Compound & Case & Theory & Remark & Result \\
\hline
isolated neutral Na–Bi diatomic system & CM-frame energies, classical scattering off the repulsive wall of the lowest electronic state found & scalar-relativistic CCSD(T) & not checked against measurements; less sure, as one determinant describes the pair poorly & MTCS at 300 eV 2.43 Å²; MTCS at 1000 eV 1.24 Å²; MTCS at 3000 eV 0.612 Å² \\
isolated neutral K–Tl diatomic system & CM-frame energies, classical scattering off the repulsive wall of the lowest electronic state found & scalar-relativistic MP2 & not checked against measurements & MTCS at 100 eV 4.85 Å²; MTCS at 300 eV 2.92 Å²; MTCS at 1000 eV 1.57 Å²; MTCS at 3000 eV 0.814 Å² \\
isolated neutral Br–Ag diatomic system & CM-frame energies, classical scattering off the repulsive wall of the lowest electronic state found & scalar-relativistic PBE0 & not checked against measurements & MTCS at 100 eV 4.57 Å²; MTCS at 300 eV 2.98 Å²; MTCS at 1000 eV 1.68 Å²; MTCS at 3000 eV 0.875 Å² \\
an isolated pair of neutral N and Br atoms & lowest electronic state found, classical scattering by the repulsive part of the potential, by centre-of-mass energy & scalar-relativistic CCSD(T) & not checked against measurements & MTCS at 100 eV 2.52 Å²; MTCS at 300 eV 1.47 Å² \\
an isolated pair of neutral Cl and Se atoms & lowest electronic state found, classical scattering by the repulsive part of the potential, by centre-of-mass energy & scalar-relativistic MP2 & not checked against measurements & MTCS at 100 eV 3.78 Å²; MTCS at 300 eV 2.22 Å²; MTCS at 1000 eV 1.08 Å² \\
an isolated pair of neutral Sc and Hf atoms & lowest electronic state found, classical scattering by the repulsive part of the potential, by centre-of-mass energy & scalar-relativistic PBE0 & not checked against measurements & MTCS at 100 eV 4.14 Å²; MTCS at 300 eV 2.60 Å²; MTCS at 1000 eV 1.44 Å²; MTCS at 3000 eV 0.762 Å² \\
isolated neutral Nb–Pd diatomic system & CM-frame energies, classical scattering off the repulsive wall of the lowest electronic state found & scalar-relativistic PBE0 & not checked against measurements & MTCS at 100 eV 4.57 Å²; MTCS at 300 eV 3.03 Å²; MTCS at 1000 eV 1.78 Å²; MTCS at 3000 eV 0.955 Å² \\
isolated neutral Na–I diatomic system & CM-frame energies, classical scattering off the repulsive wall of the lowest electronic state found & scalar-relativistic MP2 & not checked against measurements; less sure, as one determinant describes the pair poorly & MTCS at 3000 eV 0.521 Å² \\
isolated neutral Ar–Pt diatomic system & CM-frame energies, classical scattering off the repulsive wall of the lowest electronic state found & scalar-relativistic r2SCAN & not checked against measurements & MTCS at 100 eV 4.19 Å²; MTCS at 300 eV 2.65 Å²; MTCS at 1000 eV 1.47 Å²; MTCS at 3000 eV 0.761 Å² \\
isolated neutral Pd–Ag diatomic system & CM-frame energies, classical scattering off the repulsive wall of the lowest electronic state found & scalar-relativistic Hartree-Fock & not checked against measurements & MTCS at 100 eV 5.18 Å²; MTCS at 300 eV 3.28 Å²; MTCS at 1000 eV 1.86 Å²; MTCS at 3000 eV 1.03 Å² \\
isolated neutral In–Re diatomic system & CM-frame energies, classical scattering off the repulsive wall of the lowest electronic state found & scalar-relativistic LDA & not checked against measurements & MTCS at 100 eV 5.45 Å²; MTCS at 300 eV 3.54 Å²; MTCS at 1000 eV 2.05 Å²; MTCS at 3000 eV 1.16 Å² \\
an isolated pair of neutral Mn and Os atoms & lowest electronic state found, classical scattering by the repulsive part of the potential, by centre-of-mass energy & scalar-relativistic ωB97M-V & not checked against measurements & MTCS at 100 eV 3.91 Å²; MTCS at 300 eV 2.62 Å²; MTCS at 1000 eV 1.54 Å²; MTCS at 3000 eV 0.857 Å² \\
isolated neutral Cd–Xe diatomic system & CM-frame energies, classical scattering off the repulsive wall of the lowest electronic state found & scalar-relativistic MP2 & not checked against measurements & MTCS at 100 eV 5.67 Å²; MTCS at 300 eV 3.65 Å² \\
isolated neutral Br–I diatomic system & CM-frame energies, classical scattering off the repulsive wall of the lowest electronic state found & scalar-relativistic Hartree-Fock & not checked against measurements & MTCS at 100 eV 5.44 Å²; MTCS at 300 eV 3.34 Å²; MTCS at 1000 eV 1.82 Å²; MTCS at 3000 eV 0.947 Å² \\
isolated neutral He–W diatomic system & CM-frame energies, classical scattering off the repulsive wall of the lowest electronic state found & scalar-relativistic Hartree-Fock & not checked against measurements & MTCS at 100 eV 1.77 Å²; MTCS at 300 eV 0.911 Å²; MTCS at 1000 eV 0.389 Å²; MTCS at 3000 eV 0.156 Å² \\
isolated neutral Be–Ti diatomic system & CM-frame energies, classical scattering off the repulsive wall of the lowest electronic state found & scalar-relativistic ωB97M-V & not checked against measurements & MTCS at 100 eV 1.76 Å²; MTCS at 300 eV 0.901 Å²; MTCS at 1000 eV 0.359 Å²; MTCS at 3000 eV 0.135 Å² \\
isolated neutral Se–Ir diatomic system & CM-frame energies, classical scattering off the repulsive wall of the lowest electronic state found & scalar-relativistic Hartree-Fock & not checked against measurements & MTCS at 100 eV 4.81 Å²; MTCS at 300 eV 3.16 Å²; MTCS at 1000 eV 1.78 Å²; MTCS at 3000 eV 0.991 Å² \\
isolated neutral Ar–As diatomic system & CM-frame energies, classical scattering off the repulsive wall of the lowest electronic state found & scalar-relativistic CCSD(T) & not checked against measurements & MTCS at 100 eV 3.87 Å²; MTCS at 300 eV 2.23 Å²; MTCS at 1000 eV 1.09 Å² \\
isolated neutral Cr–Ru diatomic system & CM-frame energies, classical scattering off the repulsive wall of the lowest electronic state found & scalar-relativistic r2SCAN & not checked against measurements & MTCS at 100 eV 3.58 Å²; MTCS at 300 eV 2.34 Å²; MTCS at 1000 eV 1.35 Å²; MTCS at 3000 eV 0.708 Å² \\
an isolated pair of neutral Ar and Co atoms & lowest electronic state found, classical scattering by the repulsive part of the potential, by centre-of-mass energy & scalar-relativistic LDA & not checked against measurements & MTCS at 100 eV 2.98 Å²; MTCS at 300 eV 1.78 Å²; MTCS at 1000 eV 0.953 Å²; MTCS at 3000 eV 0.454 Å² \\
an isolated pair of neutral Te and Hf atoms & lowest electronic state found, classical scattering by the repulsive part of the potential, by centre-of-mass energy & scalar-relativistic LDA & not checked against measurements & MTCS at 100 eV 5.63 Å²; MTCS at 300 eV 3.62 Å²; MTCS at 1000 eV 2.06 Å²; MTCS at 3000 eV 1.16 Å² \\
isolated neutral Ca–Au diatomic system & CM-frame energies, classical scattering off the repulsive wall of the lowest electronic state found & scalar-relativistic ωB97M-V & not checked against measurements & MTCS at 100 eV 4.42 Å²; MTCS at 300 eV 2.77 Å²; MTCS at 1000 eV 1.54 Å²; MTCS at 3000 eV 0.812 Å² \\
isolated neutral Ba–Pb diatomic system & CM-frame energies, classical scattering off the repulsive wall of the lowest electronic state found & scalar-relativistic LDA & not checked against measurements & MTCS at 100 eV 6.43 Å²; MTCS at 300 eV 4.10 Å²; MTCS at 1000 eV 2.37 Å²; MTCS at 3000 eV 1.32 Å² \\
isolated neutral Br–Xe diatomic system & CM-frame energies, classical scattering off the repulsive wall of the lowest electronic state found & scalar-relativistic r2SCAN & not checked against measurements & MTCS at 100 eV 5.60 Å²; MTCS at 300 eV 3.39 Å²; MTCS at 1000 eV 1.83 Å²; MTCS at 3000 eV 0.952 Å² \\